Calculated properties

LiAuH2 (R-3m) | optB86b-vdW | harmonic average of the effective mass of holes over crystal directions 0.122 m₀